First-principles data

Within optB88-vdW//rev-vdW-DF2, the reaction Ru(C2H5)Cp(CO)2* → Ru(C2H5)Cp(CO)* + CO* on Ru(0001) precovered with 5.0 C2H5 per nm² (surface cell area 1.59 nm²) (remark: the same calculation in rev-vdW-DF2 missed its lab check on clean surfaces' barriers; the layer rearranges into a higher form than its reference, and a lower one may exist; the search may have missed a lower arrangement of the layer; any barrier to entering the layer is left out) is found to have an energy of the transition state relative to the gas-phase reactant of -0.65 eV.